We ran DFT (r2SCAN) on Ru incorporated on an interfacial Sc lattice site in a commensurate Al3Sc(111)/Ti(0001) heterostructure (one solute atom per 0.87 nm², matched at 1:4 surface cells, rotated by 0°, Ti strained by -1.6% and -1.6%) (remark: not checked against measurements; an idealized interface, with no sites tried inside the Ti; the conductor would break within itself first) and found that its free-surface segregation energy from a substitutional site in bulk Al3Sc, solute on the Ti fracture surface (negative if bound) is 1.11 eV.